[AM05] F4 Ge1 Si3 Sr4 (No. 6) (remark: doubtful: it includes the strain energy of another functional's geometry): energy of mixing from SrGeF and SrSiF in the R-3m structure = 2.911 meV/atom
[LDA] F2 Ge1 Si1 Sr2 (No. 8) (remark: doubtful: it includes the strain energy of another functional's geometry): energy of mixing from SrGeF and SrSiF in the R-3m structure = 4.163 meV/atom